Compound	Space group	Method	Result
Ag2PbIrBr8	P2/m	r²SCAN+rVV10	vertical distance between the top and bottom atoms of a layer 3.31 Å; center-to-center distance between adjacent layers in the bulk 5.92 Å; shortest distance between atoms in adjacent layers 3.72 Å
triclinic Au2F8Ru	P-1, #2	r²SCAN+rVV10	vertical distance between the top and bottom atoms of a layer 2.50 Å; center-to-center distance between adjacent layers in the bulk 3.81 Å; shortest distance between atoms in adjacent layers 2.61 Å
FeTa2S4	P-3m1	r²SCAN+rVV10	vertical distance between the top and bottom atoms of a layer 9.34 Å; single-layer strain on separation from the parent crystal 0.0 %; center-to-center distance between adjacent layers in the bulk 12.30 Å; shortest distance between atoms in adjacent layers 3.52 Å
triclinic C8H10FeO4	P-1, #2	r²SCAN+rVV10	vertical distance between the top and bottom atoms of a layer 12.22 Å; center-to-center distance between adjacent layers in the bulk 12.54 Å; shortest distance between atoms in adjacent layers 2.26 Å
rhombohedral Nb2PTe2	R-3m, #166	r²SCAN+rVV10	vertical distance between the top and bottom atoms of a layer 6.36 Å; single-layer strain on separation from the parent crystal 0.0 %; center-to-center distance between adjacent layers in the bulk 9.89 Å; shortest distance between atoms in adjacent layers 4.12 Å
monoclinic AgNSr6	C2/m, #12	r²SCAN+rVV10	vertical distance between the top and bottom atoms of a layer 3.75 Å; center-to-center distance between adjacent layers in the bulk 6.14 Å; shortest distance between atoms in adjacent layers 4.30 Å
monoclinic C5H4CdN2O5	P21/c, #14	r²SCAN+rVV10	vertical distance between the top and bottom atoms of a layer 6.08 Å; center-to-center distance between adjacent layers in the bulk 5.91 Å; shortest distance between atoms in adjacent layers 1.68 Å
monoclinic CoNiP2S6	C2, #5	r²SCAN+rVV10	vertical distance between the top and bottom atoms of a layer 3.07 Å; single-layer strain on separation from the parent crystal 0.0 %; center-to-center distance between adjacent layers in the bulk 6.33 Å; shortest distance between atoms in adjacent layers 3.72 Å